First-principles data

GGA-PBE gives Pb substituting for In (4-fold site) in InGaS3 (P1) (1 in 6) (remark: doubtful: the moment doesn't fit the electron count, so bands are partly filled on this k-mesh) a total magnetization of the cell of 0.667 μ_B and a largest local spin magnetic moment μ$_{spin}$ of 0.126 μ_B.